Computed values

SrLa₅Se₈ (I-4)
functional: r2SCAN+rVV10
bulk modulus: 66 GPa

Co₂Ni₃ (R-3m)
functional: r²SCAN
bulk modulus: 222 GPa

Gd2W4O15 (P21/c)
functional: r²SCAN
bulk modulus: 48 GPa

cubic quadruple perovskite CdMn₇O₁₂
functional: r²SCAN
bulk modulus: 216 GPa

Au2Ga (Cmc21)
functional: r²SCAN
bulk modulus: 122 GPa

LiPr₂Zn₁₆ (R3m)
functional: r²SCAN
bulk modulus: 85 GPa

Zn₂TeSe (I-42d)
functional: r2SCAN+rVV10
bulk modulus: 59 GPa

PbY₃N₂ (P6₃/mmc)
functional: r²SCAN
bulk modulus: 112 GPa

Dy₅InGe₂ (I4/mcm)
functional: r²SCAN
bulk modulus: 64 GPa

ZrW₁₅C₁₆ (Fmm2)
functional: r²SCAN
bulk modulus: 383 GPa

orthorhombic LaScO3 (Pnma)
functional: r²SCAN
bulk modulus: 167 GPa

MnFeCo₁₄ (Cmmm)
functional: r²SCAN
bulk modulus: 199 GPa